According to TASK, Ba2GaSe (space group Cmcm, No. 63) has a calculated band gap of 0.00 eV.
According to DFT (PBEsol), the (001) surface of CuSnSbSe3 (space group P21/m, No. 11) (slab thickness = 8.7 Å) has a mean distance to the nearest neighbour of 2.580 Å, a distance between the film's outermost nuclei of 6.108 Å and a shortest distance between two atoms of 2.460 Å.
At the r2SCAN+rVV10 level, a sheet of MoSSe (space group Pnnm) (3 layers) shows an electron affinity of 4.15 eV.
According to HSE06 hybrid DFT, a Pt_Sc center in 3R-ScCuO2 (site fraction 1/7) has a calculated gap between filled and empty levels of 1.319 eV, a net spin moment of the cell of 1 μB and a largest spin moment on one atom of 0.599 μB.
At the optB88-vdW level, the (110) surface of HfZr4Zn (space group P4/mmm, No. 123) (slab thickness = 8.9 Å) (remark: doubtful: it includes the strain energy of another functional's geometry) shows a surface energy of 1.63 J/m².
At the mBJ level, LaBiPbSnO6 (space group R3, No. 146) shows a mean electron mass of 1.03 electron masses.
According to r2SCAN meta-GGA, the (11-20) surface of Sc2NS (space group P63/mmc, No. 194) (slab thickness = 8.3 Å) has a surface energy of 1.67 J/m².
According to HSE06 hybrid DFT, the (010) surface of BaPdIn (space group C2/m, No. 12) (slab thickness = 4.7 Å) has a density of states within about 0.2 eV of the Fermi level of 0.432 states/eV per atom.